{"formula": "amorphous InGaZnO₄ with a low mass density of 5.24 g cm⁻³", "case": "H atom (neighbours Ga at 1.65 Å (which has 4 O), Zn at 1.72 Å (3 O); nearest O at 2.76 and 2.77 Å) at an O vacancy holding one H (charge -1; as H on metal; the missing O was bonded to 1 In, 1 Ga and 1 Zn; nearest metals Ga at 1.7 Å, Zn at 1.9 Å, Zn at 2.9 Å, In at 3.2 Å and In at 3.6 Å)", "xc": "HSE06 on r²SCAN geometries", "remark": "such values missed their lab check, which had only other elements; a learned potential made the glass; it may ionize in a larger cell; metals trap two of the electrons, and in HSE06 such forms are almost never as stable as charge +1", "²H quadrupole coupling constant C_Q [MHz]": 0.087, "asymmetry ηQ of the quadrupole coupling tensor": 0.10}